a-InGaZnO<sub>4</sub> at a low density of 5.53 g/cm³, O atom (bonded to 1 In, 1 Ga and 1 Zn at 1.84 to 2.18 Å), defect-free quenched configuration #5
functional: HSE06 on r²SCAN geometries
remark: such values missed their lab check; a learned potential made the glass; the sign means little, as η is near 1
oxygen-17 quadrupolar coupling C_Q: 3.51 MHz